DFT results

WC gives the YRu2Si2 (100) surface in I4/mmm, tetragonal (slab thickness = 6.2 Å) (remark: doubtful: the average over energy may be far from the value at the Fermi level itself, and can even change the other way) an electronic density of states near the Fermi level (within about 0.2 eV) of 0.691 states/eV per atom.